DFT results

PBEsol on HSE06 geometries predicts that Ti on La's site in hexagonal La2O3 (space group P-3m1) (charge +2, spin 1/2, about Cs symmetry, nucleus: La with 7 O at 2.33 to 2.76 Å, 2.76 Å from the atom with the most spin, mean of 2 alike) (remark: the isotropic part lacks core polarization) has an isotropic HFCC for lanthanum-139 of -12.0 MHz and an axial component T of the ¹³⁹La A-tensor (A∥ = a_iso + 2T) of -1.46 MHz.

DD-PBE0 on HSE06 geometries gives the La_Hf-Al_Hf associate in hafnium zirconate (space group Pc) (polar orthorhombic phase, Hf and Zr in alternate (001) planes, charge -1, spin 1/2, about C1 symmetry, nucleus: La with 8 O at 2.21 to 2.95 Å, part of the defect, 2.6 Å from the atom with the most spin) (remark: this charge is never the stable one; the isotropic part lacks core polarization) an isotropic HFCC for lanthanum-139 of 35.3 MHz and an axial component T of the ¹³⁹La A-tensor (A∥ = a_iso + 2T) of 16.2 MHz.